{"formula": "LaY4Se5", "sg": "No. 12", "xc": "r2SCAN meta-GGA", "reflectance dip wavelength [nm]": 390, "reflectance at the dip minimum [%]": 6}
{"formula": "CsRbLiI3", "sg": "No. 63", "xc": "r²SCAN+rVV10 shifted to the HSE06 gap", "real part of the refractive index for E ∥ a at 589 nm": 1.83, "index of refraction along b at a wavelength of 589 nm": 1.85, "n_c(589 nm)": 1.83}
{"formula": "Ni3Sb", "sg": "No. 221", "xc": "r2SCAN meta-GGA", "occupation n_3d per Ni atom": 8.9, "mean energy of the filled nickel 3d states measured from the Fermi level [eV]": -2.05, "occupation n_5s per Sb atom": 1.6, "mean energy of the filled antimony 5s states measured from the Fermi level [eV]": -11.11, "occupation n_5p per Sb atom": 3.5, "mean energy of the filled antimony 5p states measured from the Fermi level [eV]": -5.47}
{"formula": "BiCoSnO5", "sg": "No. 15", "xc": "r²SCAN+U shifted to the HSE06 gap", "zero-frequency electronic refractive index": 2.23, "ε_∞": 4.97, "index of refraction at 589 nm": 2.34, "optical birefringence (λ → ∞)": 0.157, "birefringence Δn at 589 nm": 0.183, "absorption threshold for vertical transitions at α = 1 μm⁻¹ [eV]": 2.79}
{"formula": "Y3Ru2Ga4", "sg": "No. 12", "xc": "r2SCAN meta-GGA", "bare plasma frequency ω_pl [eV]": 2.58, "root-mean-square Fermi velocity [×10⁵ m/s]": 3.51, "ρ_0λ product [×10⁻¹⁶ Ω m²]": 28.3, "minimum plasma frequency [eV]": 1.93, "maximum plasma frequency [eV]": 3.35, "product of resistivity and electron mean free path along the most favourable axis [×10⁻¹⁶ Ω m²]": 19.5}
{"formula": "Na14Zn2S9", "sg": "No. 147", "xc": "r²SCAN shifted to the HSE06 gap", "zero-frequency electronic refractive index": 1.87, "ε_∞": 3.51, "index of refraction at 589 nm": 1.95, "optical birefringence (λ → ∞)": 0.004, "birefringence Δn at 589 nm": 0.004, "ν_d": 16}
{"formula": "La2RhIrAs2O2", "sg": "No. 115", "xc": "r2SCAN meta-GGA", "average Bader volume of La [Å3]": 19.3, "average Bader volume of Rh [Å3]": 17.8, "average Bader volume of Ir [Å3]": 20.8, "average Bader volume of As [Å3]": 20.8, "average Bader volume of O [Å3]": 13.3}
{"formula": "In5GaCl8", "sg": "No. 216", "xc": "r²SCAN+rVV10", "electric field gradient V_zz at Ga [×10²¹ V/m²]": 0.00}
{"formula": "Sr3Pd7B2", "sg": "No. 166", "xc": "r2SCAN meta-GGA", "remark": "metallic, and in good metals electrons carry most of the heat", "electronic contribution to the thermal conductivity at 300 K (Wiedemann–Franz law) [W/mK]": 33, "Pugh's ductility index (B/G)": 2.32, "v_l [km/s]": 4.39, "transverse elastic wave velocity v_t [km/s]": 2.30, "mean sound velocity v_m [km/s]": 2.57, "Debye temp. [K]": 294, "κ_L,min [W/mK]": 0.74}
{"formula": "K3Np2ZrS6", "sg": "No. 12", "xc": "r²SCAN+rVV10", "bare plasma frequency ω_pl [eV]": 1.25, "root-mean-square Fermi velocity [×10⁵ m/s]": 2.16, "ρ_0λ product [×10⁻¹⁶ Ω m²]": 77.6, "minimum plasma frequency [eV]": 0.20, "maximum plasma frequency [eV]": 1.80, "product of resistivity and electron mean free path along the most favourable axis [×10⁻¹⁶ Ω m²]": 41.9}
{"formula": "Sr2TaVO6", "sg": "I4/m", "xc": "r²SCAN+U", "elastic stiffness constant C11 [GPa]": 309, "elastic stiffness constant C12 [GPa]": 96.5, "elastic stiffness constant C13 [GPa]": 107, "elastic stiffness constant C33 [GPa]": 319, "elastic stiffness constant C44 [GPa]": 78.7, "elastic stiffness constant C66 [GPa]": 129}
{"formula": "AlTe", "sg": "No. 12", "xc": "r²SCAN+rVV10", "E_f [eV atom⁻¹]": -0.38}